Computed values

- SnHfWS6 (space group P3m1, no. 156): rMS-RPBEl (remark: doubtful: it includes the strain energy of another functional's geometry) formation energy -0.64 eV per atom
- CAtN (space group R3m, no. 160): rVV10 (remark: doubtful) harmonic average of the effective mass of holes over crystal directions 1.196 m0